In4BiSb3 (P-43m), +2.4% uniaxial deformation along [001] | optB88-vdW | lowest optical phonon at the zone centre (negative if imaginary): 22.19 cm⁻¹
GeSn2C3 (P3m1) | MACE-MPA-0 (machine-learned potential) | lowest optical phonon at the zone centre (negative if imaginary): 49.28 cm⁻¹